Calculations on trigonal RuBaSbO6 (P312) with LDA yield a V/N of 14.8 Å3/atom.
With MACE-MPA-0 (machine-learned potential), we obtain for MoCuCo (P21/m) (remark: without LO-TO splitting) a highest Γ-point phonon frequency of 224 cm-1.
Calculations on cubic YbNaCs2Cl6 (Fm-3m) (+2.4% biaxial strain in the (001) plane) with TASK yield an average electron effective mass of 1.71 m_0.
Calculations on NbPt3 (Pm-3m) (on the lattice of NbIr3) with PBEsol+D3(BJ) yield a K_0 of 382 GPa.
Calculations on orthorhombic ScB2N3 (Amm2) with r2SCAN (remark: doubtful) yield a harmonic average of the effective mass of holes over crystal directions of 1.566 m_0.
Calculations on monoclinic Pd5Co (C2/m) with MS2 yield a calculated E_gap of 0.00 eV.
Calculations on cubic CoNaCs2C6N6 (Fm-3m) with PBEsol yield a softest optical mode frequency at q = 0 (negative if unstable) of -68.98 cm-1.
With TASK, we obtain for rhombohedral GeBi2Te4 (R-3m) a harmonic average of the effective mass of holes over crystal directions of 0.173 m_0.
Calculations on rhombohedral AlAuSe2 (R-3m) with HSE06 (remark: doubtful) yield a harmonic average of the effective mass of holes over crystal directions of 0.479 m_0.
With r2SCAN0, we obtain for FrK2AgAu2Sb2 (C2/m) a calculated E_gap of 2.11 eV.
Calculations on orthorhombic AlSc5ZrAs2 (Amm2) with PBEsol yield a V/N of 20.2 Å3/atom.
Calculations on trigonal In2Ag2Cu (P-3m1) with BLYP yield a DOS within ~0.2 eV of E_F of 0.246 states/eV per atom.
Calculations on tetragonal AgRb2Br7 (I4/mmm) with LAK yield a V/N of 36.8 Å3/atom.
Calculations on rhombohedral Sn2Se3 (R-3m) with LDA yield a V/N of 24.3 Å3/atom.
Calculations on monoclinic ordered ZnS0.5Se0.5 (Cm) (Cm order with 61% unlike pairs) with PBEsol yield an E_form of -0.74 eV per atom.
With r2SCAN, we obtain for monoclinic ordered InTe0.25S0.75 (P2_1) an average electron effective mass of 0.44 m_0.
Calculations on rhombohedral C5N4 (R3c) (at 3 GPa) with DD-r2SCANH yield a calculated E_gap of 8.97 eV.
With HISS+SOC, we obtain for trigonal ordered NbS0.5Se0.5Te (P3m1) (-0.5% biaxial strain in the (0001) plane) a calculated E_gap of 0.00 eV.
Calculations on rhombohedral NbLi7O6 (R3) with HSE06@PBE yield a calculated E_g^dir of 6.073 eV.
With PBEsol, we obtain for tetragonal Cu8Ni2RhRu (I4/mmm) an E_form of 0.11 eV per atom.
With r2SCAN, we obtain for Hf2TiMoN2 (Amm2) a V/N of 13.7 Å3/atom.
With r2SCAN+D3(BJ), we obtain for tetragonal C4H8I4Sn (P-42_1c) (at 6 GPa) a calculated E_g^dir of 3.099 eV.
With PET-MAD-S 1.6 (machine-learned potential), we obtain for monoclinic AgI4 (C2/m) (remark: doubtful: it includes the strain energy of another functional's geometry) an E_form of -0.25 eV per atom.
With PET-OMat-S (machine-learned potential), we obtain for trigonal PtAgSr6 (P3) a speed of sound (shear waves, polycrystal) of 1.629 km s⁻¹ and an elastic Debye temperature θ_D of 151.4 K.